First-principles data

At the DFT (r2SCAN) level, neutral iridium on the magnesium site (Ir_Mg) in InIr2Mg [P4/mmm] (32-atom supercell) shows a density of states within about 0.4 eV of the Fermi level of 0.375 states/eV per atom.
At the DFT (PBEsol) level, barium-site lutetium (Lu_Ba) in monoclinic Ba2BiO6Ta (on 1 of 6 sublattice sites) shows a substitution energy of 0.5 eV.
At the DFT (PBEsol) level, a slab model of the (11-20) surface of Ce2In (film thickness ~8 Å) shows a density of states within about 0.2 eV of the Fermi level of 4.138 states/eV per atom, a spin polarisation near the Fermi level of 60.60 % and a largest spin moment on one atom of 0.986 μB.
At the DFT (PBEsol) level, the AsPd4(001) surface [P-42_1c] (film thickness 5.7 Å) shows a surface energy of 1.7 J/m2.
At the r2SCAN+D4 level, the (100) surface of MgCd2Hg2S5 [I-4m2] (8.3 Å film) shows a computed band gap of 1.7 eV.
At the DFT (PBEsol) level, the AlO4V(001) surface [C2/m] (film thickness 6.0 Å) shows an ionization energy of 7.1 eV.
According to HSE03, the F8NiY2(110) surface [C2/m] (film thickness 5.5 Å) has a net moment of 0.2 μB/atom.
According to BEEF-vdW, tin-site bismuth (Bi_Sn) (site 3 of 5) in GeSi6Sn5 [Cm] (on 1 of 15 sublattice sites) has a density of states within about 0.4 eV of the Fermi level of 0.173 states/eV per atom.
According to PET-MAD-S 1.6 (machine-learned potential), zirconium-site titanium (Ti_Zr) (9-fold site) in Ga5Zr3 [Cmcm] (on 1 of 12 sublattice sites) has a substitution energy of 0.5 eV.
According to DFT (r2SCAN), the BNi6Y2(111) surface [Fm-3m] (film thickness 4.5 Å) has a computed band gap of 0.0 eV.
According to DFT-LDA, a nanosheet of HfS8Zr3 [R-3m] (2L) has an ionization energy of 6.3 eV.
At the DFT-LDA level, tin-site aluminum (Al_Sn) in Pb3SnZr5 [P6_3/mcm] (on 1 of 4 sublattice sites) (remark: doubtful: it includes the strain energy of another functional's geometry) shows a substitution energy of 0.1 eV.
At the hybrid DFT (HSE06) level, the AlB2(11-20) surface [P6/mmm] (film thickness 7.5 Å) shows a density of states within about 0.2 eV of the Fermi level of 0.146 states/eV per atom.
At the HSE12s level, Bi substituting for Sn (site 2 of 3) in Sn5Te7 [P-3m1] (1 in 15) shows a density of states within about 0.4 eV of the Fermi level of 0.432 states/eV per atom.
At the r2SCAN+SOC level, Ba4Sr2Ca3 [C2/m] (remark: doubtful: it includes the strain energy of another functional's geometry) shows an energy of formation of 0.0 eV/atom.
At the hybrid DFT (HSE06) level, the (10-10) surface of PdNiSn2 [P-3m1] (3.5 Å film) shows a density of states within about 0.2 eV of the Fermi level of 0.573 states/eV per atom.
According to DFT (r2SCAN), the (100) surface of La3Cu2Sn2 [Immm] (10.9 Å film) has a work function of 3.5 eV.
According to DFT (PBEsol), sulfur-site selenium (Se_S) (next to 2 Cu and 2 Zr) in a sheet of Cu2S3Zr (on 1 of 18 sublattice sites) has an ionization energy of 5.3 eV.
At the optPBE-vdW level, cobalt-site zinc (Zn_Co) (site 1 of 2) in Co3Mn4Ru [Pmmm] (on 1 of 12 sublattice sites) shows a density of states within about 0.4 eV of the Fermi level of 0.933 states/eV per atom, a spin polarisation near the Fermi level of 60.77 %, a net spin moment of the cell of 60.04 μB and a largest spin moment on one atom of 2.897 μB.
At the hybrid DFT (HSE06) level, a slab model of the (10-10) surface of C3HfZr2 (thickness ≈ 11 Å, indexed as {211} in the underlying cubic cell, B substituted for the outermost C) shows a density of states within about 0.2 eV of the Fermi level of 0.150 states/eV per atom.
According to DFT (r2SCAN), lithium-site calcium (Ca_Li) in lithium niobite (LiNbO2) (on 1 of 8 sublattice sites) has a substitution energy of 1.6 eV.
At the DFT (r2SCAN) level, a neutral palladium-site vacancy (V_Pd) in BaGePd2 [P6_3/mmc] (32-atom supercell) shows a density of states within about 0.4 eV of the Fermi level of 0.553 states/eV per atom.
According to hybrid DFT (HSE06), a neutral S interstitial in Zr4AsN2S [P-6m2] (32-atom cell) has a density of states within about 0.4 eV of the Fermi level of 0.330 states/eV per atom.
According to DFT (r2SCAN), SSc12Se15Y2 [P-4m2] has a lattice constant a of 7.718 Å and a lattice constant c of 10.91 Å.